Calculated properties

Within r²SCAN ΔSCF, the H-H pair (H_i–H_i) in h-boron nitride (at the measured lattice, charge 0, atom: B with 3 N at 1.45 Å, 2.3 Å from the defect) (remark: such values missed their lab check, which had only other elements) is found to have a B 1s XPS chemical shift relative to the defect-free host of 0.02 eV, an initial-state contribution to the B 1s core-level shift relative to the perfect crystal of 0.05 eV and a final-state term of the B 1s CLS (referenced to the defect-free bulk) of -0.03 eV.
Within r²SCAN ΔSCF, C at the As position (CAs) in zinc-blende boron monoarsenide (charge -1, atom: B with 1 C at 1.73 Å and 3 As at 2.14 Å, 1.7 Å from the defect) (remark: such values missed their lab check, which had only other elements) is found to have a B 1s XPS chemical shift relative to the defect-free host of -0.13 eV, an initial-state contribution to the B 1s core-level shift relative to the perfect crystal of -0.18 eV and a final-state term of the B 1s CLS (referenced to the defect-free bulk) of 0.05 eV.
A B atom (in B2H5; bonded to 4 H and B) of the adsorbed product of the step O-H* + B2H6 → O-B2H5* + H2 on (101)-oriented α-cristobalite SiO2 with a single-silanol surface concentration of 4.9 × 10¹⁴ cm⁻² (coverage 0.61 per nm²) was studied in PBEsol ΔSCF on r²SCAN+rVV10 geometries (remark: not checked against measurements; the product may have lower forms), where its ΔEB(B 1s) relative to B coordinated by 4 H and one B in B2H6 gas equals -1.31 eV.
Within HSE06 ΔSCF on r²SCAN+rVV10 geometries, a B atom (in B2H5; bonded to 4 H and B) of the adsorbed product of the step O-H* + B2H6 → O-B2H5* + H2 on hydroxylated α-Al2O3(0001), with 15.3 bridging OH per nm² (coverage 0.73 per nm²) (remark: not checked against measurements; the product may have lower forms) is found to have a ΔEB(B 1s) relative to B coordinated by 4 H and one B in B2H6 gas of -2.79 eV.